According to SevenNet-0 (machine-learned potential), Cu$_{2}$GaAlOSe$_{3}$ (P1, triclinic) has a lowest q = 0 optical phonon frequency ν$_{opt}$ (minus sign if imaginary) of 38.77 cm⁻¹.
At the MACE-MPA-0 (machine-learned potential) level, La3FeBi (R3m) (-1% biaxial strain in the (0001) plane) shows a lowest q = 0 optical phonon frequency ν$_{opt}$ (minus sign if imaginary) of 45.11 cm⁻¹.